Simulation summary

| Compound | Space group | Case | Theory | Result |
|---|---|---|---|---|
| FeNiB2 | Pmc21 | S substituting for B (site 1 of 2), 6.25% S | PBE | near-Fermi-level density of states (DOS, window half-width ≈ 0.4 eV) 0.541 states/eV per atom; spin polarisation near the Fermi level 0.04 %; net spin magnetisation per cell 0.884 Bohr magnetons; largest on-site spin moment 0.542 Bohr magnetons |
| SnC2SiO8 | Imm2 | - | PBEsol | static dielectric constant ε0 7.3 |
| CdI2-type FeBr2 | - | 2D form, layer number N = 1 | PBE | net magnetization 1.33 μB/atom |
| ordered In0.2Ga0.8As | Imm2, orthorhombic | (100)-oriented surface, thickness t = 8.3 Å | HSEsol | VBM depth below vacuum 5.44 eV |